Computed values

Crystal	System	Functional	Remark	Minimum segregation energy over all sites, relative to a substitutional site in bulk Mo (negative if bound) [eV]
Ar solute atom at the [1-10]-axis Σ3 symmetric tilt CSL boundary on the (112) plane of bcc Mo	A = 0.73 nm² per solute	DFT-r2SCAN	this method missed its lab check	-0.75